VPd3 (Fmmm), +2% biaxial strain in the (001) plane by PET-OMat-S (machine-learned potential) => elastic strain energy 7.178 meV/atom, average in-plane normal stress (+ tensile, − compressive) 3.696 GPa
α-KrF2 by PET-MAD-S 1.6 (machine-learned potential) (remark: doubtful: it includes the strain energy of another functional's geometry) => total energy with respect to the P42/mnm structure 6.70 meV/atom
Fe3Sn2 (#166), P = 6 GPa by PBEsol+DMFT => maximum long-time d-shell magnetic moment in the paramagnetic phase 1.348 Bohr magnetons, maximum instantaneous local moment of a d shell 2.095 Bohr magnetons, quasiparticle mass renormalization 3.277
Cs2PdF3Cl (#38) by vdW-DF2 (remark: doubtful) => harmonic average of the effective mass of holes over crystal directions 3.434 m0